DFT results

At the optB86b-vdW level, (HF)4(NF3) in #1 shows a ρ_calc of 1.78 g/cm³ and a decomposition energy (negative if stable) of 26 meV/atom.